Calculations on intermetallic Sr2Cu9Al (#65) with r2SCAN meta-GGA yield an interband imaginary permittivity ε″ at 0.5 eV of 82, an interband imaginary permittivity ε″ at 0.75 eV of 45, an interband imaginary permittivity ε″ at 1 eV of 28, an interband imaginary permittivity ε″ at 1.25 eV of 18, an interband imaginary permittivity ε″ at 1.5 eV of 14 and an interband imaginary permittivity ε″ at 2 eV of 8.3.